formula; space group; method; unscreened plasma energy of free electrons [eV]; least unscreened plasma energy over polarisations [eV]; lowest plasmon [eV]; plasmonic quality −ε1/ε2 at 633 nm; sunlight absorbed by an opaque piece [%]; daylight through a 10 nm film [%]
TiNi6Zn; P4/mmm; DFT-r2SCAN; 3.70; 3.65; 12.12; 0.19; 34; 12